When ordered CdTe0.875S0.125 (F-43m) (temperature: 300) is calculated with hybrid DFT (HSE06), the lattice thermal conductivity along the c axis at 300 K (BTE, HSE06) is 4.48 W m⁻¹ K⁻¹.